DFT results

r²SCAN run on CdHg3Te4 (P-4m2) finished: density = 7.168 g/cm³, mean distance to the nearest neighbour = 2.843 Å, lattice constant a = 4.652 Å, lattice constant c = 13.11 Å, mean distance from the Cd site to its 4 nearest neighbours = 2.840 Å
r²SCAN run on CaFe2As2 (P-3m1) (remark: not the ground state) finished: density = 5.201 g/cm³, mean distance to the nearest neighbour = 2.536 Å, lattice constant a = 3.921 Å, lattice constant c = 7.234 Å, mean distance from the Fe site to its 4 nearest neighbours = 2.460 Å
r²SCAN run on Rb₂TlPO₄ (Imm2, No. 44) finished: density = 5.159 g/cm³, mean distance to the nearest neighbour = 1.974 Å, lattice constant a = 5.824 Å, lattice constant b = 8.322 Å, lattice constant c = 6.246 Å, mean distance from the Rb site to its 7 nearest neighbours = 2.982 Å
r2SCAN+D3(BJ) run on W2Mo2Se7S (P1) finished: density = 7.838 g/cm³, mean distance to the nearest neighbour = 2.484 Å, lattice constant a = 6.569 Å, lattice constant b = 6.571 Å, lattice constant c = 6.755 Å, mean distance from Se to its 3 nearest neighbours = 2.526 Å
GGA-PBEsol run on TiCuAl₃ (I4mm, No. 107) finished: density = 4.340 g/cm³, mean distance to the nearest neighbour = 2.642 Å, lattice constant a = 2.901 Å, lattice constant c = 17.49 Å, mean distance from the Ti site to its 12 nearest neighbours = 2.817 Å
r²SCAN run on SrCu₂Al (R3̄m, No. 166) finished: density = 4.746 g/cm³, mean distance to the nearest neighbour = 2.617 Å, lattice constant a = 4.268 Å, lattice constant c = 16.09 Å, mean distance from the Sr site to its 14 nearest neighbours = 3.450 Å
r²SCAN run on YNi3ZnAl (P2/m) finished: density = 6.812 g/cm³, mean distance to the nearest neighbour = 2.531 Å, lattice constant a = 4.917 Å, lattice constant b = 4.012 Å, lattice constant c = 5.031 Å, β of the conventional cell = 118.6 °
r²SCAN run on ZnHgSTe (Pmm2, No. 25) finished: density = 6.584 g/cm³, mean distance to the nearest neighbour = 2.554 Å, lattice constant a = 4.210 Å, lattice constant b = 4.254 Å, lattice constant c = 11.99 Å, mean distance from the Zn site to its 4 nearest neighbours = 2.463 Å
r²SCAN run on Ba₂HFI₂ (P4̄m2, No. 115) finished: density = 5.198 g/cm³, mean distance to the nearest neighbour = 2.997 Å, lattice constant a = 4.710 Å, lattice constant c = 7.898 Å, mean distance from the I site to its 9 nearest neighbours = 3.621 Å
r²SCAN run on Co₄Hf₃Ga (Im3̄m, No. 229) finished: density = 11.79 g/cm³, mean distance to the nearest neighbour = 2.679 Å, lattice constant a = 6.188 Å, mean distance from Ga to its 8 nearest neighbours = 2.679 Å, mean distance from Hf to its 8 nearest neighbours = 2.679 Å
r²SCAN run on SnZrSe₄ (I4̄, No. 82) finished: density = 4.414 g/cm³, mean distance to the nearest neighbour = 2.547 Å, lattice constant a = 6.028 Å, lattice constant c = 10.89 Å, mean distance from the Zr site to its 4 nearest neighbours = 2.550 Å
r²SCAN run on BeZnCdS₂Se (P2₁, No. 4) finished: density = 4.521 g/cm³, mean distance to the nearest neighbour = 2.247 Å, lattice constant a = 6.655 Å, lattice constant b = 6.218 Å, lattice constant c = 6.717 Å, β of the conventional cell = 119.3 °
r²SCAN run on Au₂GaAlO₄ (P6̄m2, No. 187) finished: density = 9.947 g/cm³, mean distance to the nearest neighbour = 1.995 Å, lattice constant a = 2.951 Å, lattice constant c = 24.56 Å, mean distance from the Au site to its 2 nearest neighbours = 2.102 Å
r²SCAN run on Mg2Hg3Zn3Te8 (P3m1) finished: density = 5.970 g/cm³, mean distance to the nearest neighbour = 2.738 Å, lattice constant a = 4.496 Å, lattice constant c = 29.67 Å, mean distance from the Te site to its 4 nearest neighbours = 2.764 Å
r²SCAN run on B2Al4N5P (P3m1) finished: density = 3.052 g/cm³, mean distance to the nearest neighbour = 1.769 Å, lattice constant a = 2.879 Å, lattice constant c = 17.47 Å, mean distance from the B site to its first shell of neighbours = 1.709 Å
r²SCAN run on InGa₃SbAs₃ (Pm, No. 6) finished: density = 5.438 g/cm³, mean distance to the nearest neighbour = 2.510 Å, lattice constant a = 5.897 Å, lattice constant b = 4.166 Å, lattice constant c = 8.336 Å, β of the conventional cell = 90.12 °
r²SCAN run on Sr₂Au₄ZnAgAl₄ (C2/m, No. 12) finished: density = 8.211 g/cm³, mean distance to the nearest neighbour = 2.729 Å, lattice constant a = 16.80 Å, lattice constant b = 4.395 Å, lattice constant c = 7.648 Å, β of the conventional cell = 116.9 °
r²SCAN run on LaYPt2B2N2 (P4mm) finished: density = 10.03 g/cm³, mean distance to the nearest neighbour = 1.887 Å, lattice constant a = 3.784 Å, lattice constant c = 7.723 Å, mean distance from the Pt site to its 4 nearest neighbours = 2.292 Å
r²SCAN run on SrCa₃Cu₂ (P4mm, No. 99) finished: density = 3.083 g/cm³, mean distance to the nearest neighbour = 3.113 Å, lattice constant a = 3.667 Å, lattice constant c = 13.41 Å, mean distance from the Cu site to its 8 nearest neighbours = 3.127 Å
GGA-PBEsol run on BaIrCuZn (R3m) finished: density = 8.617 g/cm³, mean distance to the nearest neighbour = 2.631 Å, lattice constant a = 4.342 Å, lattice constant c = 16.24 Å, mean distance from the Ba site to its 14 nearest neighbours = 3.501 Å
r²SCAN run on CuScSe₂ (P3m1, No. 156) finished: density = 4.478 g/cm³, mean distance to the nearest neighbour = 2.506 Å, lattice constant a = 4.193 Å, lattice constant c = 6.490 Å, mean distance from the Sc site to its 4 nearest neighbours = 2.545 Å [experiment: CuScSe2 (trigonal, P-3): density = 5.39 g/cm³ (X-ray)]
r²SCAN run on MgO (I4/m, No. 87) finished: density = 2.381 g/cm³, mean distance to the nearest neighbour = 1.927 Å, lattice constant a = 8.097 Å, lattice constant c = 3.430 Å, mean distance from the Mg site to its 4 nearest neighbours = 1.975 Å [experiment: MgO (periclase, Fm-3m): density = 3.56 g/cm³ (listed as specific gravity)]
r²SCAN run on Co₂NbSi₃ (P4̄m2, No. 115) finished: density = 5.894 g/cm³, mean distance to the nearest neighbour = 2.376 Å, lattice constant a = 3.849 Å, lattice constant c = 5.612 Å, mean distance from the Nb site to its 4 nearest neighbours = 2.399 Å
r²SCAN run on Ag2ScGaSSe3 (P1) finished: density = 4.915 g/cm³, mean distance to the nearest neighbour = 2.418 Å, lattice constant a = 5.929 Å, lattice constant b = 5.934 Å, lattice constant c = 7.115 Å, mean distance from the Sc site to its 4 nearest neighbours = 2.545 Å